Calculated properties

According to r²SCAN, rhombohedral Cd5 Pb1 S6 [R3] has a CBM effective mass of 0.27 m₀. According to mBJ, trigonal Pb1 S1 Se1 Zn1 [P3m1] has a CBM effective mass of 0.28 m₀. At the r²SCAN level, rhombohedral As1 In1 O3 [R3m] shows a CBM effective mass of 0.48 m₀. According to optB88-vdW, monoclinic Ba1 Sc1 Te3 [C2/m] (remark: doubtful: it relaxed to a cell whose proportions differ from the given one's by over 8%) has a CBM effective mass of 0.48 m₀. At the PBEsol level, trigonal Al1 F6 Na1 Sr1 [P312] shows a CBM effective mass of 0.55 m₀. According to rMS-RPBEl, trigonal Ba1 F6 Mn1 Zn1 [P312] has a CBM effective mass of 0.57 m₀. According to r²SCAN, trigonal Cd2 Mg1 Se6 Zn3 [P3m1] has a CBM effective mass of 0.13 m₀. According to rVV10, monoclinic Br5 I1 Mg1 Th1 [Cm] has a CBM effective mass of 3.40 m₀.